DFT results

According to r²SCAN+U+rVV10, Cl8 Cr1 Na1 Pb2 (P2/m) has a formation energy of -1.44 eV/atom.
At the r²SCAN+rVV10 level, Cr1 Na1 Se4 Sn1 (Pm) shows a largest spin moment within a sphere of 2.91 μB.
According to r2SCAN, Na5AmO6 (C2/m) has a bulk over shear modulus of 1.50, a longitudinal sound speed of 4.79 km/s, a transverse sound speed of 2.85 km/s, a mean sound speed of 3.15 km/s, a Debye temperature of 403 K and a minimum lattice thermal conductivity of 1.1 W/(m K).
According to r2SCAN, CsPdTc2O8 (C2/m) has a hole mass (along b) of 1.1 m_e and a hole mass (at 5° from a) of 9.7 m_e.